Computed values

When cubic La3GaC [Pm-3m, No. 221] is calculated with PET-OMat-S (machine-learned potential), the average volume per atom is 27.7 Å3/atom.

When rhombohedral Lu2FeZnO6 [R-3, No. 148] is calculated with HSE, the ΔHf is -2.42 eV/atom.

We ran r²SCAN on triclinic InPSSe3 [P1, No. 1] and found that its polycrystalline transverse sound velocity is 1.706 km/s and its Debye temperature from elastic constants is 185.9 K.

We ran GGA-PBEsol on rhombohedral KNaBa2Br6 [R3, No. 146] ((0001) biaxial strain, ε = +0.75%) (remark: without LO-TO splitting) and found that its highest-frequency Γ mode without LO–TO splitting is 132 cm^-1.

We ran HSE on tetragonal NbRh2Al3 [P4/mmm, No. 123] and found that its near-Fermi-level density of states (DOS, window half-width ≈ 0.2 eV) is 0.327 states/eV per atom, its arithmetic mean of the Voigt and Reuss shear moduli is 102.6 GPa, its Young's modulus (Voigt–Reuss–Hill average) is 261.1 GPa, its elastic stiffness coefficient c11 is 340.3 GPa, its elastic stiffness coefficient c12 is 110.5 GPa and its elastic stiffness coefficient c13 is 136.1 GPa.

When Ca2LuWO6 [C2/m] is calculated with AM05, the ΔHf is -2.92 eV/atom.

We ran HSE on orthorhombic Au2AgAl [Immm, No. 71] and found that its near-Fermi-level density of states (DOS, window half-width ≈ 0.2 eV) is 0.229 states/eV per atom and its mean Fermi speed is 12.30 10⁵ m/s.

When trigonal Ga3Al2BAs6 [P3m1, No. 156] is calculated with PET-OMAD-S (machine-learned potential), the ΔHf is -0.20 eV/atom.

When trigonal Zr2TiS2Se4 [P3m1, No. 156] is calculated with LDA (remark: doubtful: it includes the strain energy of another functional's geometry), the ΔHf is -1.35 eV/atom.

We ran GGA-PBEsol on hexagonal BaMg7O8 [P-6m2, No. 187] and found that its average volume per atom is 11.1 Å3/atom.

When rhombohedral ZnGePAs [R3m, No. 160] (at 2 GPa) is calculated with r²SCAN, the lattice parameter a is 3.895 Å, the lattice constant c is 19.02 Å, the crystal density is 4.862 g/cm^3, the average distance from each atom to its closest neighbor is 2.325 Å, the shortest As–X distance (X in the first shell) is 2.484 Å and the maximum first-shell bond length around arsenic is 2.533 Å.

When cubic Hf2PdAu [Fm-3m, No. 225] is calculated with GGA-PBEsol, the average volume per atom is 18.4 Å3/atom.

We ran r²SCAN on rhombohedral PdPtBr6 [R-3, No. 148] and found that its crystal density is 6.321 g/cm^3, its average distance from each atom to its closest neighbor is 2.535 Å, its lattice parameter a is 6.340 Å, its lattice constant c is 17.68 Å and its average of the 6 shortest interatomic distances from the Pd site is 2.600 Å.

When Cd4Zn2Se5Te [P3m1] (at 0.5 GPa) is calculated with HSE, the average volume per atom is 27.7 Å3/atom.

When Pb2TiNbO6 [P4/mmm] (+2% biaxial strain in the (001) plane) is calculated with HSE, the average volume per atom is 13.0 Å3/atom.

When rhombohedral TlHF2 [R-3m, No. 166] (ε_[0001] = -0.5%, uniaxial) is calculated with r²SCAN, the static relative permittivity is 21.0.